First-principles data

r²SCAN+rVV10 on rescaled PBEsol geometries predicts that a foreign Ag atom on the (0001) crystal face of Ru (P63/mmc, no. 194) (unreconstructed vicinal (01-19) surface, close-packed A-type step (square microfacet), alternating A and B steps, average terrace width 10.5 Å, one Ag per 8.1 Å of step length) (remark: not checked against measurements) has an E_terrace − E_step (total energies at the most stable site of each kind, positive if the step is preferred) of 0.48 eV, a change in step energy per unit length on moving Ag from the terrace to the step of -59 meV/Å, a log10 of the step-to-terrace site occupancy ratio (most stable site of each, dilute Boltzmann estimate at 25 °C) of 8.1, a log10 of the step-to-terrace site occupancy ratio (most stable site of each, dilute Boltzmann estimate at 200 °C) of 5.1 and a log10 of the step-to-terrace site occupancy ratio (most stable site of each, dilute Boltzmann estimate at 400 °C) of 3.6.

GGA-PBEsol predicts that a foreign Mn atom on the (111) crystal face of Cu (Fm-3m, no. 225) (unreconstructed stepped (332) surface with 11.7 Å wide terraces separated by close-packed, {111}-microfaceted B steps, one Mn every 7.6 Å along the step direction) (remark: not checked against measurements; the binding is too near zero to tell its sign) has an E_terrace − E_step (total energies at the most stable site of each kind, positive if the step is preferred) of 0.02 eV, a change in step energy per unit length on moving Mn from the terrace to the step of -2 meV/Å, a log10 of the step-to-terrace site occupancy ratio (most stable site of each, dilute Boltzmann estimate at 25 °C) of 0.3, a log10 of the step-to-terrace site occupancy ratio (most stable site of each, dilute Boltzmann estimate at 200 °C) of 0.2 and a log10 of the step-to-terrace site occupancy ratio (most stable site of each, dilute Boltzmann estimate at 400 °C) of 0.1.